compound, space group, theory, result
CaMgIn2Cl6, R-3, r²SCAN+rVV10, electron effective mass m* 0.65 m0
Ba3Na4P4, Immm, r²SCAN+rVV10, "hole effective mass along [010] 0.35 m0; a-axis hole mass mh,a 0.76 m0; effective mass of holes in the c direction 3.1 m0"
Zn8AuAg2, C2/m, DFT-r2SCAN, volume-normalised absorption cross-section of a small spherical particle in water over 400–700 nm 9.5 μm²/μm³; volume-normalised absorption cross-section of a small spherical particle in water over 700–1350 nm 2.8 μm²/μm³
TbFe5P3, Pnma, DFT-r2SCAN, maximum sphere-projected spin moment ms without 4f moments 2.91 μB; mean spin-splitting energy over the uppermost 1 eV of the occupied bands 0.023 eV; mean spin splitting ⟨ΔEs⟩ of the empty bands (lowest 1 eV) 0.015 eV; E(best non-AM order) − E(best AM order) 26 meV per magnetic atom
Al4Au2Sc3, C2/m, DFT-r2SCAN, modulus of rigidity 55.6 GPa; Young's modulus E 139 GPa; Poisson ratio 0.25; ρ_calc 6.37 g cm⁻³; bulk modulus 83.8 GPa; A^U 0.92
Ag4CaF6, P1, r²SCAN + SOC, VB spin splitting 47 meV; linear spin-splitting coefficient for holes 0.17 eV Å; conduction-band spin splitting 0.00 meV
IrMgSi2, Cmcm, DFT-r2SCAN, ΔHf -0.56 eV atom⁻¹
PaPtKTe3, Cmcm, r²SCAN+rVV10, m*_DOS (electrons) 20 m0; conduction band effective density of states Nc at 300 K 2.2e+21 per cm³; ΔE to next CB 0.00 eV; hole effective mass 1.2 m0; hole DOS mass mdh 3.1 m0; 300 K effective density of valence-band states NV 1.4e+20 per cm³
VLiF4, P2/c, r²SCAN+U, magnetic moment at the V site 1.50 μB
GdLaO2, R-3m, DFT-r2SCAN, density of states at the Fermi level 0.27 per eV per atom
ordered Rb0.2K0.8Cl, C2/m, r²SCAN+rVV10, electron effective mass m* 0.45 m0
Ta2MoB2, P4/mbm, DFT-r2SCAN, C11 611 GPa; C12 122 GPa; C13 158 GPa; C33 545 GPa; C44 228 GPa; C66 191 GPa